NbWMo2S8 (niobium tungsten molybdenum sulfide) (P-6m2, no. 187) / PBE+D3(BJ) / near-Fermi-level density of states (DOS, window half-width ≈ 0.4 eV) 0.187 states/eV per atom
cobalt triphosphide skutterudite, (111) biaxial strain, ε = +1.5% / r2SCAN meta-GGA (remark: doubtful) / near-Fermi-level density of states (DOS, window half-width ≈ 0.4 eV) 0.040 states/eV per atom
GeS2 (Pa-3) / r2SCAN meta-GGA / near-Fermi-level density of states (DOS, window half-width ≈ 0.4 eV) 0.345 states/eV per atom
TiMo3Se4Te4 (P3m1, no. 156) / SCAN / near-Fermi-level density of states (DOS, window half-width ≈ 0.4 eV) 0.291 states/eV per atom